Simulation summary

Compound & Symmetry & Case & Functional & Remark & Result \\
\hline
rhombohedral ordered Cd$_{0.5}$Zn$_{0.5}$Se$_{0.5}$Te$_{0.5}$ & R3m & +1.5% strain along [1$\bar{1}$00], no Poisson relaxation & HSE06@PBE & - & calculated band gap 1.45 eV \\
tetragonal ordered Ba$_{0.5}$Ca$_{0.5}$MnBi$_2$ & P4mm & (100) plane strained biaxially by +1% & DFT-PBE & not the ground state & net moment 1.00 μB per atom \\
monoclinic Hf$_6$CN$_5$ & C2/m & - & DFT-PBE & - & density of states within about 0.4 eV of the Fermi level 0.254 states/eV per atom \\
W$_3$S$_5$Se & - & free-standing 2D crystal, ε$_{xx}$ = +2.25%, other strain components zero, x ∥ shortest lattice vector & DFT-r2SCAN & - & mean electron mass 0.29 electron masses \\